Calculated properties

* YScN2 (P3m1): PBEsol heat of formation -1.9 eV atom⁻¹
* K$_3$Sc$_3$Te$_5$Se (Cm): HSE06 heat of formation -1.5 eV atom⁻¹
* TaNbPdNi (P4mm): LDA heat of formation -0.3 eV atom⁻¹
* Mg$_2$CdPd$_3$Zn$_2$ (Immm): PET-MAD-S 1.6 (machine-learned potential) heat of formation -0.5 eV atom⁻¹
* FePt5 (Cmmm): PET-OMat-S (machine-learned potential) heat of formation -0.2 eV atom⁻¹
* LuY$_2$N$_3$ (Imm2): revTPSS (remark: doubtful: it includes the strain energy of another functional's geometry) heat of formation -1.5 eV atom⁻¹
* CaBeSbH (P3m1): LAK heat of formation -0.6 eV atom⁻¹
* LaAu$_2$Zn$_3$ (P6/mmm): SOGGA heat of formation -0.5 eV atom⁻¹
* CoSi2Al6 (P-62m): SevenNet-0 (machine-learned potential) heat of formation -0.2 eV atom⁻¹
* Cu$_2$HfAs$_2$ (P-3m1): r2SCAN heat of formation -0.5 eV atom⁻¹
* InGa2AlAs4 (I-42m): r²SCAN+SOC heat of formation -0.5 eV atom⁻¹
* Ru2TaNbN4 (P3m1): SevenNet-l3i5 (machine-learned potential) (remark: doubtful: it relaxed to a cell whose proportions differ from the given one's by over 8%) heat of formation -0.3 eV atom⁻¹
* ordered Si$_{0.5}$Ge$_{2.5}$N$_4$ (Cc): r²SCAN+D3(BJ)-ATM heat of formation -0.4 eV atom⁻¹
* Ba$_3$SrCa$_4$Sn$_4$ (Pm): PET-MAD-S 1.6 (machine-learned potential) heat of formation -0.8 eV atom⁻¹
* CaSi$_2$Al$_2$ (P4/nmm): BEEF-vdW heat of formation -0.1 eV atom⁻¹
* LiTlHfF$_6$ (P312): PBEsol heat of formation -3.2 eV atom⁻¹